DFT results

| crystal | space group | case | theory | remark | result |
|---|---|---|---|---|---|
| cubic La2O3 | Ia-3 | Pd_i | r2SCAN meta-GGA | the spin is unsure; a lower state may be missing; the guest may have taken a host atom's site | number of unpaired electrons (q = -2) 0.0 |
| ordered Mg0.5Zn0.5O | Pmc2_1 | Ag_Zn, an ordered alloy | r2SCAN meta-GGA | the spin is unsure | number of unpaired electrons (q = +1) 2; number of unpaired electrons (q = 0) 1; number of unpaired electrons (q = -1) 0.0; Ag local moment for q = +1 (PAW sphere) 0.54 Bohr magnetons; Ag local moment for q = 0 (PAW sphere) 0.36 Bohr magnetons |
| rhombohedral dibismuth triselenide | R-3m | Ir-on-Bi substitution | r2SCAN+rVV10 | the spin is unsure | number of unpaired electrons (q = +1) 1; number of unpaired electrons (q = 0) 0.0; Ir local moment for q = +1 (PAW sphere) 0.28 Bohr magnetons |
| Ga3AlP4 | P-43m | Ti on Ga's site, an ordered alloy | r2SCAN meta-GGA | the spin is unsure | number of unpaired electrons (q = +1) 0.0; number of unpaired electrons (q = 0) 1; number of unpaired electrons (q = -1) 2; Ti local moment for q = 0 (PAW sphere) 0.82 Bohr magnetons; Ti local moment for q = -1 (PAW sphere) 1.38 Bohr magnetons |
| α-AlF3 | R-3c | Sc_Al | r2SCAN meta-GGA | - | number of unpaired electrons (q = 0) 0.0; number of unpaired electrons (q = -1) 1; Sc local moment for q = -1 (PAW sphere) 0.80 Bohr magnetons |
| cubic Sc2O3 | Ia-3 | Re on Sc's site, on the 8a site with 6 O neighbours at a mean 2.12 Å | r2SCAN meta-GGA | the spin is unsure | number of unpaired electrons (q = -2) 0.0; Re local moment for q = +3 (PAW sphere) 0.78 Bohr magnetons; Re local moment for q = +2 (PAW sphere) 1.62 Bohr magnetons; Re local moment for q = +1 (PAW sphere) 2.47 Bohr magnetons; Re local moment for q = 0 (PAW sphere) 1.75 Bohr magnetons; Re local moment for q = -1 (PAW sphere) 0.94 Bohr magnetons |
| 1T-HfS2 | P-3m1 | Ti on Hf's site | r2SCAN+rVV10 | - | number of unpaired electrons (q = 0) 0.0; number of unpaired electrons (q = -1) 1; Ti local moment for q = -1 (PAW sphere) 0.69 Bohr magnetons |
| WO3 | P2_1/c | Rh_W | r2SCAN meta-GGA | the spin is unsure | number of unpaired electrons (q = +1) 2; number of unpaired electrons (q = 0) 3; number of unpaired electrons (q = -1) 2; number of unpaired electrons (q = -2) 1; number of unpaired electrons (q = -3) 0.0; Rh local moment for q = +1 (PAW sphere) 0.93 Bohr magnetons |
| cubic BAs | F-43m | I on As's site | r2SCAN meta-GGA | the spin is unsure | number of unpaired electrons (q = +2) 0.0; number of unpaired electrons (q = +1) 1; I local moment for q = +1 (PAW sphere) 0.06 Bohr magnetons |
| tetragonal BaTiO3 | P4mm | Ca on Ti's site | r2SCAN meta-GGA | the perfect host is probably unstable at 0 K | number of unpaired electrons (q = 0) 0.0; number of unpaired electrons (q = -1) 1; number of unpaired electrons (q = -2) 0.0 |
| ordered AlSb0.75As0.25 | P-43m | N_i, an ordered alloy | r2SCAN+rVV10 | the spin is unsure; a lower state may be missing | number of unpaired electrons (q = +1) 0.0; number of unpaired electrons (q = 0) 1; number of unpaired electrons (q = -1) 0.0; number of unpaired electrons (q = -3) 0.0; N local moment for q = 0 (PAW sphere) 0.04 Bohr magnetons |
| ordered Ga0.25Al0.75P | P-43m | Zn_Al, an ordered alloy | r2SCAN meta-GGA | - | number of unpaired electrons (q = 0) 1; number of unpaired electrons (q = -1) 0.0 |